Computed values

r2SCAN meta-GGA predicts that C at the Σ9 (111)/(-1-15)[1-10] asymmetric tilt grain boundary in fcc Cu (interstitial, 1.0 solute atoms per nm²) (remark: a lower structure may exist) has a shortest C-Cu distance of 2.00 Å, a Bader charge of the C solute of -1.04 e and an expansion normal to the boundary, relative to the clean one of 0.08 Å.